Computed values

formula	space group	functional	intensity reflection coefficient at 450 nm [%]	intensity reflection coefficient at 550 nm [%]	intensity reflection coefficient at 633 nm [%]	intensity reflection coefficient at 650 nm [%]
orthorhombic CoNi	Pmma, #51	r2SCAN meta-GGA	67	70	71	71
CaSc4Ir5	P4/mmm	r2SCAN meta-GGA	33	56	68	70
orthorhombic LaPdGe2	Cmcm, #63	r2SCAN meta-GGA	45	50	50	51
monoclinic Hf2PdSb	P21/m, #11	r2SCAN meta-GGA	41	42	44	44
hexagonal CaPt5	P6/mmm, #191	r2SCAN meta-GGA	60	64	67	66
tetragonal Ca3YZn4	P4/mmm, #123	r2SCAN meta-GGA	54	47	52	54
rhombohedral BaFeF6	R-3m, #166	r2SCAN+U	7	9	9	9
cubic Sr3Ru4Sn4	I-43m, #217	r2SCAN meta-GGA	42	40	45	48